NH2NH adsorbed on CH2CHCH2-precovered Mo(110) with 2.7 CH2CHCH2 per nm² (1.12 nm² cell) was studied in RPBE//rev-vdW-DF2 (remark: the same calculation in rev-vdW-DF2 missed its lab check on clean surfaces), where its formation energy relative to NH3(g) and H2(g) equals 1.13 eV and its adsorption energy relative to that on the clean surface (positive = destabilized) equals 0.57 eV. tetragonal HfO2 in P42/nmc with Zr on 50% of cation sites, dopants filling adjacent cation planes in sequence, normal to b of the polar phase (stress-free, Hf16Zr16O64 cell) was studied in hybrid DFT (HSE06) (remark: not checked against measurements), where its average high-frequency dielectric constant ε∞ equals 4.60.